- cubic Ru3Pt (Pm-3m): DFT-PBEsol Poisson's ratio (Voigt–Reuss–Hill average) 0.242, polycrystalline longitudinal sound velocity 6.380 km s⁻¹, transverse sound velocity v_t of the polycrystalline aggregate 3.720 km s⁻¹, Debye temperature from elastic wave velocities 513.4 K